First-principles data

Within rVV10, Bi substituting for Sn in SnPt4Se10 in P-3m1 (1 in 4) is found to have an electronic density of states near the Fermi level (within about 0.4 eV) of 0.260 states/eV per atom.
Within HSEsol, substitutional beryllium on the germanium site in Hf3Ge2 in P4/mbm, no. 127 (1 in every 12 substituted) is found to have an electronic density of states near the Fermi level (within about 0.4 eV) of 0.524 states/eV per atom.
TaTiRu4Rh2Al4 in I4mm was studied in AM05, where its electronic density of states near the Fermi level (within about 0.4 eV) equals 0.353 states/eV per atom.
A neutral tin monovacancy in Y3RuAl3Sn2 in P31m, no. 157 (27-site supercell) was studied in rev-vdW-DF2, where its electronic density of states near the Fermi level (within about 0.4 eV) equals 0.442 states/eV per atom.
Within PBEsol, a neutral hafnium-on-lanthanum antisite in LaHf2Ir2 in I4/mmm, no. 139 (25-site supercell) is found to have an electronic density of states near the Fermi level (within about 0.4 eV) of 0.792 states/eV per atom.
Within BEEF-vdW, Sr12Y6CdAg11 in Amm2, no. 38 is found to have an electronic density of states near the Fermi level (within about 0.4 eV) of 0.959 states/eV per atom.
Within r²SCAN+D4, substitutional silicon on the phosphorus site (site 2 of 2) in B7N5P2 in R3m, no. 160 (dopant: Si, 25%) (remark: doubtful: the k-mesh, or the interpolation on it, may be too coarse) is found to have an electronic density of states near the Fermi level (within about 0.4 eV) of 0.072 states/eV per atom.
Within vdW-DF-C09, a neutral strontium monovacancy in SrTa3O6 in R3m, no. 160 (50-site supercell) is found to have an electronic density of states near the Fermi level (within about 0.4 eV) of 0.408 states/eV per atom.
Within PBEsol, Ba2SrAg2 in P4/mbm, no. 127 is found to have an electronic density of states near the Fermi level (within about 0.4 eV) of 0.766 states/eV per atom.
Hf5Si4 in P6_3/mcm, no. 193 was studied in r2SCAN, where its electronic density of states near the Fermi level (within about 0.4 eV) equals 0.407 states/eV per atom.
WTiMo2Se7S in P1, no. 1 (widely separated impurity pair) was studied in rev-vdW-DF2, where its electronic density of states near the Fermi level (within about 0.4 eV) equals 0.373 states/eV per atom.
Within mBEEF, a neutral arsenic monovacancy in HfRhAs in Pnma, no. 62 (24-site supercell) is found to have an electronic density of states near the Fermi level (within about 0.4 eV) of 0.382 states/eV per atom.
PdAgF4 in P2_1/c, no. 14 was studied in r²SCAN+SOC, where its electronic density of states near the Fermi level (within about 0.4 eV) equals 0.355 states/eV per atom.
Pt5PdZn2 in Pbam, no. 55 was studied in HSE03, where its electronic density of states near the Fermi level (within about 0.4 eV) equals 0.679 states/eV per atom.
Substitutional aluminum on the tantalum site in 2H-tantalum diselenide (1 in every 8 substituted) was studied in LDA (remark: doubtful: the cells may differ in a second way, such as a distortion that only some of them made, so their differences needn't come from the stated change), where its electronic density of states near the Fermi level (within about 0.4 eV) equals 0.601 states/eV per atom.
Within revTPSS, substitutional indium on the germanium site (next to 1 Ge and 3 Sn) in Sn5Ge5Si2 in Pm, no. 6 (1 in every 10 substituted) is found to have an electronic density of states near the Fermi level (within about 0.4 eV) of 0.160 states/eV per atom.
Within r2SCAN, Ca2Pt3InAl4 in P-4m2, no. 115 is found to have an electronic density of states near the Fermi level (within about 0.4 eV) of 0.444 states/eV per atom.
Within WC, a neutral carbon monovacancy (next to 6 Mo) in NbMo3Al2C2 in P3m1, no. 156 (32-site supercell) is found to have an electronic density of states near the Fermi level (within about 0.4 eV) of 0.472 states/eV per atom.
A neutral carbon monovacancy (site 1 of 2) in Zr8In2C3N3 in P-3m1, no. 164 (48-site supercell) was studied in PBEsol, where its electronic density of states near the Fermi level (within about 0.4 eV) equals 0.327 states/eV per atom.
HfNb11Mn8Ru4 in I4/mmm was studied in WC, where its electronic density of states near the Fermi level (within about 0.4 eV) equals 0.792 states/eV per atom.
Within r²SCAN+D3(BJ), 1T-palladium disulfide in P-3m1, no. 164 is found to have an electronic density of states near the Fermi level (within about 0.4 eV) of 0.302 states/eV per atom.
Within PBEsol, substitutional germanium on the silicon site in Co2AlSi2 in P-3m1, no. 164 (1 in every 18 substituted) is found to have an electronic density of states near the Fermi level (within about 0.4 eV) of 0.338 states/eV per atom.
YCo3Ga2 in P6/mmm was studied in PBEsol, where its electronic density of states near the Fermi level (within about 0.4 eV) equals 1.008 states/eV per atom, its spin polarization near the Fermi level equals -28.56 % and its maximum site-projected spin moment equals 0.709 μB.
Within HSE12s, Sr2Pd4AuGa3 in P-4m2 is found to have an electronic density of states near the Fermi level (within about 0.4 eV) of 0.388 states/eV per atom.